Simulation summary

- monoclinic Ba2Sn3O8 (barium tin oxide) (space group C2/m): SevenNet-l3i5 (machine-learned potential) shear modulus (Hill average) 35.48 GPa, Young's modulus (Hill average) 94.69 GPa, Poisson's ratio (Hill average) 0.335, longitudinal speed of sound in a polycrystal 4.987 km/s, transverse speed of sound in a polycrystal 2.486 km/s, elastic Debye temperature 323.7 K
- Sr2SeS (space group P4/mmm): r²SCAN volume 29.3 Å³/atom